Computed values

We ran r2SCAN on HSE06 geometries on Hf replacing Ga in gallium monophosphide (GaP) (charge 0, spin 1/2, about D2 symmetry, nucleus: P with 4 Ga at 2.35 to 2.36 Å, 5.97 Å from the atom with the most spin, mean of 4 alike) (remark: the isotropic part lacks core polarization) and found that its isotropic hfcc a(³¹P) is 4.03 MHz and its ³¹P anisotropic hyperfine coupling constant b (A∥ = a + 2b) is 0.49 MHz.

We ran HSE on O on P's site next to Si on In's site in zinc-blende InP (F-43m) (charge +1, spin 1/2, about Cs symmetry, nucleus: P with 4 In at 2.54 to 2.57 Å, 2.54 Å from the atom with the most spin, mean of 2 alike) (remark: this charge is never the stable one; the isotropic part lacks core polarization) and found that its isotropic hfcc a(³¹P) is 71.1 MHz and its ³¹P anisotropic hyperfine coupling constant b (A∥ = a + 2b) is 15.7 MHz.